DFT results

[r2SCAN+rVV10] C12H18Au2CuN6 (P21, #4): mean Bader basin volume (Cu) = 11.2 Å³, mean Bader basin volume (Au) = 28.5 Å³, mean Bader basin volume (C) = 9.4 Å³, mean Bader basin volume (N) = 16.9 Å³, mean Bader basin volume (H) = 6.2 Å³
[r2SCAN meta-GGA] Rh6Be5As (Cmmm, #65): nearest neighbours (Rh–Be) = 2.33 Å, nearest neighbours (Rh–As) = 2.45 Å